Within r²SCAN molecular dynamics, the recoil ejection of O from the surface of initially bare Al(110), then modified (added O: 2.2 per nm²) (kick along the outward normal to the O atom, which has 3 O-Al bonds to the surface and is outermost, 0.90 nm² cell at 0 K, one trajectory after a recoil of 9.691 eV) is found to have a local moment μ_O (within atomic spheres, t = 56.26 fs) of 1.30 μB and a local moment μ_O (within atomic spheres, t = 69.23 fs) of 1.32 μB.
Within HSE06-D3(BJ)//r²SCAN+rVV10, the reaction InCl(g) → InCl* (adsorption of a growth species) on pristine InP(110) (cell area 1.47 nm²) (remark: not checked against measurements) is found to have an energy of adsorption (negative = bound) of -1.76 eV.
The O atom (of those within 4 Å) whose 1s level changes most at an O vacancy (charge +2) in a-In–Ga–Zn–O with cation ratio In:Ga:Zn = 2:1:3 was studied in LAK with a full core hole on r²SCAN geometries (remark: such values missed their lab check; a learned potential made the glass; some sites include a lasting rearrangement of the glass), where its O K-edge absorption onset averaged over the 7 sites bonded to 1 In and 3 Zn (0.25 Mb threshold, 1 eV broadening, calibrated to the measured ZnO peak) equals 531.47 eV, its O K-edge XAS centroid (528–548 eV, 1 eV broadening, calibrated to the measured ZnO peak, averaged over 30 sites) equals 538.41 eV, its centroid energy E_c of the O K-edge X-ray absorption spectrum (integration window 528–548 eV, 1 eV broadening, measured ZnO peak as energy calibrant, smallest value for 30 sites) equals 537.83 eV, its O K-edge absorption centroid (528–548 eV, 1 eV broadening, calibrated to the measured ZnO peak, maximum over 30 sites) equals 538.92 eV, its 1σ of the O K-edge XANES centroid (N = 30 sites) equals 0.25 eV and its normalized first moment of the O K-edge XAS (528 to 548 eV, 1 eV broadening, aligned to the measured ZnO peak), averaged across the 3 sites with bonds to 3 In and 1 Zn equals 538.21 eV.
Within r²SCAN, the Ta–vacancy pair (Ta_W–V_W) in tungsten (in the energetically most favorable arrangement on its migration route) (remark: the same calculation in PBEsol missed its lab check) is found to have a minimum principal component of the elastic dipole tensor (positive = expansive) of -7.6 eV, a P_2, elastic dipole tensor eigenvalue with P_1 ≤ P_2 ≤ P_3 (positive for expansion) of -7.6 eV and a largest principal value of the elastic dipole tensor (positive for lattice expansion) of -7.4 eV.